Simulation summary

1. Fe₂P₂O₇ (P2₁/c, no. 14): r2SCAN+U site magnetic moment (max.) 3.44 Bohr magnetons, magnetic polarization J 0.00 T, FM stabilisation energy against the most favourable competing order -2 meV per magnetic atom